Computed values

La5Y3As8 (R-3m)
functional: r²SCAN+rVV10
ε′(633 nm): 8.2
optical dielectric constant (imaginary part, 633 nm): 9.1

WRh2Pt (#139)
functional: r2SCAN meta-GGA
ε′(633 nm): 13
optical dielectric constant (imaginary part, 633 nm): 39